Simulation summary

Formula & Case & Theory & Remark & Result \\
\hline
O at the fcc Ir Σ7 (321)[$\bar{1}$11] symmetric tilt GB & solute coverage of one atom per 0.83 nm² & RPBE & only its sign in r2SCAN was checked against measurements & Rice-Wang change in cleavage work per impurity atom (negative when embrittling), impurity left in place on cleavage -2.46 eV \\
solute Ti atom at the [1$\bar{1}$0] symmetric tilt CSL boundary Σ19(331) in FCC Cu & solute coverage of one atom per 1.11 nm² & GGA-PBEsol & only its sign in r2SCAN was checked against measurements & Rice-Wang embrittlement energy per solute atom, signed negative for embrittlers and positive for cohesion enhancers, solute at its lowest-energy site on either fracture surface 0.08 eV \\
Zr impurity at the (10$\bar{1}$2) symmetric tilt boundary with [1$\bar{2}$10] tilt axis in hexagonal close-packed Ru & solute coverage of one atom per 0.69 nm² & RPBE & only its sign in r2SCAN was checked against measurements & Rice-Wang change in cleavage work per impurity atom (negative when embrittling), impurity left in place on cleavage -0.13 eV \\
Al at the Σ3 (111)[1$\bar{1}$0] symmetric tilt grain boundary of bcc Mo & solute coverage of one atom per 0.69 nm² & GGA-PBEsol & only its sign in r2SCAN was checked against measurements & Rice-Wang embrittlement energy per solute atom, signed negative for embrittlers and positive for cohesion enhancers, solute at its lowest-energy site on either fracture surface -0.55 eV \\
Ru segregant at the Ti-terminated Mo(110)/TiN(111) coincidence interface & area per solute 0.98 nm², supercell with 14:13 surface cells, rotation angle 0.8°, in-plane strains in TiN of 0.2% and -2.7% & r2SCAN meta-GGA & this method missed its lab check; an idealized interface, with no sites tried inside the TiN & Δ(2γ_int) per solute atom in the Rice-Wang model, solute on the TiN fracture surface (negative = embrittling) 0.27 eV; ΔW$_{sep}$ (solute on the TiN fracture surface) 0.04 J m⁻² \\
Zr at the coincidence interface of Cu(111) with N-terminated TiN(111) & one solute atom per 0.66 nm², matched at 4:3 surface cells, rotated by 30°, TiN strained by -2.4% and -2.4% & GGA-PBEsol & the same calculation in r2SCAN missed its lab check; an idealized interface, with no sites tried inside the TiN; the two sides sheared, so it depends on the coverage & change in ideal work of separation per segregant atom, Rice-Wang thermodynamic model, segregant on the Cu fracture surface (negative if embrittling) 2.45 eV \\
interstitial oxygen at the Σ3 (112)[1$\bar{1}$0] symmetric tilt GB in NiAl (CsCl structure type) & solute coverage of one atom per 0.80 nm² & GGA-PBEsol & not checked against measurements & Rice-Wang embrittlement energy per solute atom, signed negative for embrittlers and positive for cohesion enhancers, solute at its lowest-energy site on either fracture surface -1.86 eV \\
Mn replacing Cu at the Σ5 (310) symmetric tilt boundary about [001] in the θ phase CuAl$_2$ & solute coverage of one atom per 0.91 nm² & RPBE & not checked against measurements & Rice-Wang embrittlement energy per solute atom, signed negative for embrittlers and positive for cohesion enhancers, solute at its lowest-energy site on either fracture surface 0.31 eV \\
Sb_Si at the (114)[1$\bar{1}$0] symmetric tilt grain boundary in C11b WSi$_2$ & solute coverage of one atom per 0.82 nm² & RPBE & not checked against measurements; the fracture surfaces are metastable & Rice-Wang embrittlement energy per solute atom, signed negative for embrittlers and positive for cohesion enhancers, solute at its lowest-energy site on either fracture surface -2.43 eV \\
interstitial H at the coincidence interface of B20 CoSi(001) with Ti(0001) & 1 solute per 1.15 nm², 6:15 surface unit cell match, twist angle 0°, Ti strain 3.4% and -0.5% & GGA-PBEsol & the same calculation in r2SCAN missed its lab check; an idealized interface, with no sites tried inside the Ti; the partner has distorted; the interface was relaxed in a higher electronic state; the conductor would break within itself first & change in ideal work of separation per segregant atom, Rice-Wang thermodynamic model, segregant on the Ti fracture surface (negative if embrittling) -0.41 eV \\
F at the Cu/TaN coincidence phase boundary, (111) plane of Cu against the Ta-terminated (0001) plane of WC-type TaN & area per solute 0.66 nm², supercell with 4:3 surface cells, rotation angle 30°, in-plane strains in TaN of -0.6% and -0.6% & GGA-PBEsol & the same calculation in r2SCAN missed its lab check; an idealized interface, with no sites tried inside the TaN; the two sides sheared, so it depends on the coverage; the conductor would break within itself first & Δ(2γ_int) per solute atom in the Rice-Wang model, solute on the TaN fracture surface (negative = embrittling) -3.66 eV \\